Computed values

- ordered Sn₁.₅SiGe₀.₅N₄ (Cm, #8): MVS calculated energy gap 2.01 eV
- IrCo₅Ag₂ (Amm2, #38): GGA-PBEsol distance from cobalt to the furthest atom in its first coordination sphere 2.720 angstrom